With DFT (r2SCAN), we obtain for GdO4V2 [I41/amd] a shear modulus μ of 76 GPa and a tensile modulus of 199 GPa.
Calculations on HfMgO3 [R3c] with hybrid DFT (HSE06) yield a calculated min. direct gap of 6.94 eV and a calculated energy gap including spin-orbit interaction of 6.90 eV.
Calculations on AlCuS4Zn2 [I-42m] with Boltzmann equation in the hybrid HSE06 yield a HSE06 BTE fraction of phonon thermal conductivity arising from intermode tunneling at 300 K of 1.24 %, a HSE06 Boltzmann-transport lattice thermal conductivity anisotropy (highest/lowest direction) at 300 K of 1.06, a smallest eigenvalue of κ_lat (HSE06, phonon BTE, T = 300 K) of 10.86 W/mK, a mean fractional phonon linewidth ⟨Γ/ω⟩ at T = 300 K from HSE06 of 2.6 % and a mean phonon thermal conductivity at 300 K from Boltzmann transport with the HSE06 hybrid functional of 11.08 W/mK.
With hybrid DFT (HSE06), we obtain for K2BaSnTe4 [P21212] (no spin) a formation enthalpy of -1.10 eV/atom.
Calculations on Zr6CN2 [P42/mnm] with r2SCAN, for the best-conducting or the mean polarisation (remark: above a zero of ε1 at 1.67 eV that is too damped to count) yield a ħω_p of the lowest plasmon (most conductive polarisation or polarisation average) of 15.98 eV.
With r2SCAN+rVV10, we obtain for ScSrTe4Y [Pnma] a shear modulus μ of 24 GPa and a tensile modulus of 61 GPa.
Calculations on wurtzite BiGa [P63mc] with HSE06+D3 yield a formation enthalpy of 0.05 eV/atom.
Calculations on SbSe3Y [Pnma] with hybrid DFT (HSE06) yield a calculated min. direct gap of 1.47 eV.
Calculations on O5RbTaTi [Pnma] with G0W0 with spin-orbit coupling yield a calculated VBM–CBM gap of 5.36 eV.
Calculations on CuAl5S8 [P-42m] with DFT (r2SCAN) yield a formation enthalpy of -1.15 eV/atom.
With AMSET without the carriers' screening of phonons (r2SCAN's bands fitted to HSE06's, with spin-orbit coupling), we obtain for AgAlCdTe3 [I-42d] (temperature: 600, bands: hse06, carriers: electrons, doping: 19) an AMSET-calculated electron mobility μ_e at 600 K of 209 cm² V⁻¹ s⁻¹, an electron mobility μ_e at 600 K along the second-highest-mobility axis (AMSET) of 212 cm² V⁻¹ s⁻¹, a relative contribution of polar optical phonons to electron scattering in the pure crystal at 600 K of 93 %, a polar optical phonon scattering rate of electrons in the pure crystal at 600 K of 52.5 per ps, an AMSET carrier mobility at an n-type doping level of 10¹⁹ cm⁻³ and T = 600 K of 141 cm² V⁻¹ s⁻¹ and an electron conductivity σ_n at 600 K (10¹⁹ electrons/cm³, AMSET) of 226 S/cm.
Calculations on GeSc4Te3 [R3m] with r2SCAN+rVV10 yield a bulk modulus K of 71 GPa.
Calculations on Ag2HgS2Se2Si [C2] with DFT (r2SCAN) yield a formation enthalpy of -0.37 eV/atom.
Calculations on Cl2SY2 [R-3m] with anisotropic Eliashberg theory in r2SCAN yield a superconducting transition temperature from anisotropic Eliashberg theory in r2SCAN, including any correction for spin-orbit coupling of 4.2 K.
Calculations on Ca2CoO6Ta [P21/m] (NM calculation) with r2SCAN+U yield a formation enthalpy of -2.83 eV/atom.
Calculations on γ-O7Si2Y2 with G₀W₀@r2SCAN (with r2SCAN's spin-orbit coupling added) yield a smallest direct bandgap in single-shot GW (G₀W₀) with spin–orbit effects of 7.86 eV and a calculated minimum direct gap minus fundamental gap from G0W0 with spin-orbit coupling of 0.09 eV.